DFT results

Compound	Space group	Case	Method	Remark	Result
oxygen vacancy near the a-SiO2/a-InGaZnO4 interface (model 2)	-	0.5 Å into the amorphous InGaZnO4 from interface 2, total charge 0, reaction: the O vacancy + H2 → 2 H on its cations	r2SCAN	one path at one site in one model; not checked against measurements	ΔEIS vs. neutral site + H2(g) 0.35 eV; energy at the top of the minimum-energy path relative to the unreacted neutral site and isolated H2 1.51 eV; formation energy of the final state from the neutral site and gas-phase H2 -0.65 eV
sapphire (Al2O3)	-	Hf_Al–Si_Al complex, ground-state structure at each charge state q	r2SCAN	the pair may not be bound; not checked against measurements	lowest principal value of the elastic dipole tensor for q = +2, EF = E_VBM (positive = expansive) 7.6 eV; intermediate principal value of the elastic dipole tensor (positive = expansive) for charge state +2, Fermi level at the VBM 10.4 eV; highest elastic dipole principal value for the defect with charge +2, Fermi level at the top of the valence band (expansion positive) 23.1 eV
a-SnO2	-	one triplet O2 molecule, most favorable site in one cell, center to nearest glass atom 1.83 Å before insertion, shortest contact after insertion 2.38 Å for O–O	rev-vdW-DF2 on r2SCAN+rVV10 geometries	not checked against measurements; a learned potential made the glass; the search can miss sites where the gas takes an electron or reacts	ΔE_sol (free gas → dissolved state, negative if exothermic) 1.82 eV
bare amorphous HfO2	-	Cl atom (bonded to Hf of the surface) of reacted HCl (split into Cl (on Hf) and H (on O)), coverage 0.84 per nm²	HSE06 ΔSCF on r2SCAN+rVV10 geometries	its lab check passed, but had no case like this; one small patch, and a learned potential made the glass; other products may be lower	Cl 2p3/2 BE (vs. E_vac of the adsorbate-free surface, one-point calibration to experiment) 203.61 eV
monoclinic Ga2O3	-	Hf_Ga–Li_Ga complex, charge 0, spin 1/2, on the Ga site with 6 O at a mean 2.00 Å and the Ga site with 6 O at a mean 2.00 Å, about C1 symmetry, nucleus: Hf with 6 O at 1.93 to 2.23 Å, part of the defect, 4.73 Å from the atom with the most spin	HSE06	-	Voronoi atomic spin population ρ 0.000 electrons
In-Ga-Zn oxide (amorphous, 1:1:2 metal atomic ratio)	-	O atom (neighbours Zn at 1.88 Å (which has 3 O), In at 2.12 Å (5 O), In at 2.19 Å (5 O); 2.44 Å from the defect) at an O vacancy (charge +2; the missing O was bonded to 1 In and 3 Zn; nearest metals In at 2.1 Å, Zn at 2.3 Å, Zn at 2.5 Å, Zn at 2.8 Å and Ga at 3.4 Å), 1 eV broadening, energies calibrated against the measured ZnO peak	LAK with a full core hole on r2SCAN geometries	not checked against measurements; a learned potential made the glass	absolute height of the 1st of 3 peaks in the oxygen K-edge absorption spectrum 1.04 Mb; σ_abs at O K-edge peak 2 of 3 0.62 Mb; O K-edge XANES intensity at the top of peak 3 of 3 (as a cross section) 0.62 Mb
polar Pca2₁ Hf0.5Zr0.5O2 containing Ga on 12.5% of cation sites together with compensating O-site vacancies on 3.12% of O sites	-	ε = 0% (biaxial), (111) film, Hf14Zr14Ga4O62 SQS supercell, uniform P reversal, oxygen moving across the cation planes via a Pbcm structure	r2SCAN+rVV10	includes an atom's hop to another site	volume per cation site (TS) 32.61 Å³; calculated E_gap (at the transition state) 4.05 eV
Si(100)-(2×1), with one Cl on each dimer atom	-	one impact of a neutral 50 eV Ar atom, incident at 55° from the normal, on a line that passes 0.91 Å from Cl 1.9 Å above the top and 1.65 Å from Si 1.2 Å below the top, slab at 0 K, depths below the host's highest atom, negative above it	r2SCAN molecular dynamics	one trajectory, not a mean	substrate kinetic energy Ek at 25.9 fs 0.01 eV; substrate kinetic energy Ek at 30.2 fs 0.18 eV; substrate kinetic energy Ek at 37 fs 7.00 eV; substrate kinetic energy Ek at 70.9 fs 17.28 eV; substrate kinetic energy Ek at 131.6 fs 15.99 eV; substrate kinetic energy Ek at 210.2 fs 15.22 eV
amorphous In-Ga-Zn oxide (In:Ga:Zn = 3:2:1)	-	Zn atom (neighbours O at 1.87, 1.89 and 2.01 Å; nearest metal Zn at 3.18 Å; 2.47 Å from the defect) at an O vacancy (charge +2; the missing O was bonded to 1 In, 1 Ga and 2 Zn; nearest metals Ga at 2.3 Å, Zn at 2.3 Å, Zn at 2.5 Å, In at 2.6 Å and Zn at 3.1 Å)	LAK ΔSCF on r2SCAN geometries	not checked against measurements; a learned potential made the glass; without the cell's charged background, about 0.2 eV higher per unit of positive charge	ΔEB(Zn 2p) with respect to the pristine-film Zn average 0.80 eV
amorphous In-Zn-O with In:Zn = 5:1	-	In atom (bonded to 6 O; 2.81 Å from the defect) at interstitial H (charge +1; as a hydroxyl; nearest metals Zn at 2.4 Å, In at 2.6 Å, Zn at 2.7 Å, In at 2.7 Å and In at 2.8 Å)	LAK on r2SCAN geometries	such values missed their lab check, which had only other elements; a learned potential made the glass	¹¹⁵In nuclear quadrupole coupling constant (C_Q) -237 MHz
O3* → O2* + O* on Rh(211) with 7.5 × 10¹⁴ O atoms/cm² present beforehand	-	A = 1.07 nm²	harmonic transition-state theory on r2SCAN+rVV10//rev-vdW-DF2	the same calculation in rev-vdW-DF2 missed its lab check on clean surfaces' barriers; the layer rearranges into a higher form than its reference, and a lower one may exist; any barrier to entering the layer is left out; no saddle, as the path falls straight to the products; the slab's lower magnetic state isn't used	log10 of the reactive sticking probability at 300 °C, assuming no blocking by the layer 0.0
TiN	#225	vacancy-assisted hafnium migration, on the Ti sublattice, in a pair with one Ti vacancy	RPBE on r2SCAN geometries	the same calculation in r2SCAN missed its lab check	diffusion activation energy at constant vacancy concentration 4.24 eV
single Ta adatom on the Ru(10-10) surface	-	-	transition-state theory on r2SCAN+rVV10 with PBEsol's prefactor	this method missed its lab check on barriers; the slab's magnetism may be an artefact; the prefactor is assumed, and may be tenfold off	kex per path, adatom ↔ surface atom (T = 25 °C) 1.5e-18 s⁻¹; kex per path, adatom ↔ surface atom (T = 100 °C) 2e-12 s⁻¹; kex per path, adatom ↔ surface atom (T = 250 °C) 1.8e-05 s⁻¹; kex per path, adatom ↔ surface atom (T = 400 °C) 0.14 s⁻¹
cleavage of SiH4* into SiH3* + H* on a TaSi2(10-12) slab terminated by Si and pre-covered by 7.9 CH3 per nm²	-	A = 1.53 nm²	optB88-vdW//rev-vdW-DF2	the same calculation in rev-vdW-DF2 missed its lab check on clean surfaces' barriers; the layer has a lower arrangement that the search missed; the surface itself rearranges; the layer rearranges into a higher form than its reference, and a lower one may exist; any barrier to entering the layer is left out	apparent activation barrier, referenced to the gas-phase reactant -0.46 eV
single Rh adatom at a close-packed step on the Al(100) surface	-	-	RPBE	the same calculation in r2SCAN+rVV10 missed its lab check on metal adatoms; the adatom is metastable, as it's lower once it enters or rearranges the surface	energy change on adsorbing a free atom at the step's foot (negative if bound) -6.175 eV
1st intermediate of aq. Si-O cleavage by HF (SiH2(GeH3)-OH, cluster model for SiGe)	-	3 further explicit waters, etchant at 1 mol/L, associative path; at this point: adduct	ωB97M-V/SMD//B3LYP-D4	-	Wiberg bond index of the Si–O bond to the leaving group 0.45; intrinsic atomic orbital partial charge on the central silicon atom 0.97 e; IAO atomic charge on the departing O atom -0.86 e; Si–F Wiberg index for the newly created bond 0.41